Simulation summary

wurtzite CdS, -2% [11-20] uniaxial strain by Stillinger-Weber (force field) => E(ε) − E(0) 3.355 meV per atom, axial stress under uniaxial loading (tensile positive) -2.178 GPa